Calculated properties

| Formula | Case | Method | Remark | Result |
|---|---|---|---|---|
| bare siloxane-terminated α-quartz SiO2(0001) | reaction BCl3 → BCl2* + Cl* (dissociative adsorption), lateral cell size 1.44 nm² | transition-state theory on r2SCAN+rVV10 | this method missed its lab check on barriers; may be largely strain | log10 reaction rate (s⁻¹ per free site, from the gas, 1 Torr, 100 °C) -42.7; log10 reaction rate (s⁻¹ per free site, from the gas, 1 Torr, 200 °C) -33.5; log10 reaction rate (s⁻¹ per free site, from the gas, 1 Torr, 300 °C) -27.4; log10 reaction rate (s⁻¹ per free site, from the gas, 1 Torr, 400 °C) -23.2; log10 of the rate constant (s⁻¹) for reaction from the adsorbed state at 100 °C -35.8; log10 of the rate constant (s⁻¹) for reaction from the adsorbed state at 200 °C -25.9 |
| amorphous 5:1:3 indium-gallium-zinc oxide | In atom (neighbours O at 2.09, 2.09, 2.10 and 2.14 Å; nearest metal In at 3.01 Å; 2.12 Å from the defect) at an O vacancy (charge +1; the missing O was bonded to 4 In; nearest metals In at 1.9 Å, In at 2.1 Å, In at 2.1 Å, In at 2.5 Å and Zn at 3.2 Å) | r2SCAN | not checked against measurements; a learned potential made the glass; the structure isn't a minimum in HSE06; it may ionize in a larger cell; this method's Ga and In couplings were 30 to 70% too small in two measured radicals; the isotropic part lacks core polarization; this form is never the stable one in HSE06 | Fermi contact term for ¹¹⁵In 572 MHz; principal ¹¹⁵In hyperfine coupling constant of least magnitude 540 MHz; principal value of A(¹¹⁵In) with the second-largest magnitude 542 MHz; principal hyperfine parameter Aii of ¹¹⁵In (largest in magnitude) 634 MHz |